Simulation summary

When Ni₅SnAs₂ (nickel tin arsenide) [#71] is calculated with WC (remark: doubtful: it includes the strain energy of another functional's geometry), the formation energy from the elements is -0.22 eV atom⁻¹.
When BeZnTeS [#8] is calculated with PET-OMat-S (machine-learned potential), the formation energy from the elements is -0.58 eV atom⁻¹.
When Na4Lu4Se5S3 [Cm] is calculated with HSE06, the formation energy from the elements is -1.92 eV atom⁻¹.
We ran HSE06 on GaB₂P₂Sb [#156] (remark: doubtful: it includes the strain energy of another functional's geometry) and found that its formation energy from the elements is -0.01 eV atom⁻¹.